Simulation summary

At the HISS level, an N dangling bond (backed by two Si) with O in place of the N near the interface of nitrided SiO2 on Si(001) (2.0 Å into the amorphous SiO2 from interface 2) (remark: one site in one model; not checked against measurements) shows a passivation reaction energy (negative if exothermic) exchanging atoms with O2 molecules and N2 molecules (Fermi level at mid-gap of Si) of -4.74 eV.
At the DFT-HSE06 level, an N dangling bond (backed by two Si) with O in place of the N near the interface of Si4O5N2 on Si(001) (4.5 Å into the amorphous Si4O5N2 from interface 2) (remark: one site in one model; not checked against measurements) shows a passivation reaction energy (negative if exothermic) exchanging atoms with O2 molecules and N2 molecules (Fermi level at mid-gap of Si) of -4.25 eV.
According to DFT-HSE06, an N dangling bond (backed by three Ga) with O in place of the N near the interface of SiO2 on the polar faces of GaN (1.0 Å into the GaN from interface 2, the N face, (000-1), of GaN against SiO2) (remark: one site in one model; not checked against measurements) has a passivation reaction energy (negative if exothermic) exchanging atoms with O2 molecules and N2 molecules (Fermi level at mid-gap of GaN) of -4.32 eV.
At the DFT-HSE06 level, an N dangling bond (backed by three Ga) with O in place of the N near the interface of SiO2 on the polar faces of Al0.25Ga0.75N (1.1 Å into the Al0.25Ga0.75N from interface 2, the N face, (000-1), of Al0.25Ga0.75N against SiO2) (remark: one site in one model; not checked against measurements) shows a passivation reaction energy (negative if exothermic) exchanging atoms with O2 molecules and N2 molecules (Fermi level at mid-gap of Al0.25Ga0.75N) of -4.38 eV.